Simulation summary

Calculations on Ga2TeS (space group No. 187) (P3m1 order with 0% unlike pairs) with vdW-DF3-opt1 (remark: doubtful: it includes the strain energy of another functional's geometry) yield an energy relative to the P-3m1 order with 0% unlike pairs of -0.113 meV/atom. Calculations on TaPtSe4 (space group No. 164) (P-3m1 order with 50% unlike pairs) with vdW-DF2 (remark: doubtful: it includes the strain energy of another functional's geometry) yield an energy relative to the P-3m1 order with 0% unlike pairs of 16.96 meV/atom.